First-principles data

Co1 Cr1 Mn2 N1 (space group P4/mmm); r²SCAN; plasma frequency 3.53 eV; rms Fermi velocity 3.34 ×10⁵ m/s; resistivity times mean free path 15.4 ×10⁻¹⁶ Ω m²; lowest plasma frequency 2.86 eV; highest plasma frequency 3.83 eV; resistivity times mean free path along best axis 13.4 ×10⁻¹⁶ Ω m²
As2 N1 Ni2 Sr2 (space group C2/m); r²SCAN; plasma frequency 3.16 eV; rms Fermi velocity 3.63 ×10⁵ m/s; resistivity times mean free path 18.8 ×10⁻¹⁶ Ω m²; lowest plasma frequency 1.62 eV; highest plasma frequency 3.85 eV; resistivity times mean free path along best axis 13.3 ×10⁻¹⁶ Ω m²
Ag4 Al3 Ca2 In1 (space group P4̄m2); r²SCAN; plasma frequency 5.60 eV; rms Fermi velocity 7.79 ×10⁵ m/s; resistivity times mean free path 12.8 ×10⁻¹⁶ Ω m²; lowest plasma frequency 4.12 eV; highest plasma frequency 6.22 eV; resistivity times mean free path along best axis 10.4 ×10⁻¹⁶ Ω m²
B3 Cr1 Ti1 (space group Cmcm); r²SCAN; plasma frequency 2.44 eV; rms Fermi velocity 2.05 ×10⁵ m/s; resistivity times mean free path 18.9 ×10⁻¹⁶ Ω m²; lowest plasma frequency 2.40 eV; highest plasma frequency 2.46 eV; resistivity times mean free path along best axis 18.4 ×10⁻¹⁶ Ω m²